monoclinic CuAgIn (space group Cc) was studied in WC (remark: doubtful: the cell and its end members may not have kept one structure), where its excess enthalpy over a mechanical mixture of C2/c Ag₂In and C2/c Cu₂In equals 17.12 meV per atom.